Calculated properties

| Compound | Symmetry | System | Method | ΔQ (+1/0) [amu^½ Å] | max. atomic displacement, +1/0 [Å] |
|---|---|---|---|---|---|
| monoclinic HfO2 | P21/c | N on O's site next to a vacancy of O, on the O site with 4 Hf neighbours at a mean 2.20 Å and the O site with 3 Hf neighbours at a mean 2.08 Å, net spin 0 μB at charge +1 and 1 μB at charge 0 | DD-r2SCAN | 3.45 | 0.17 |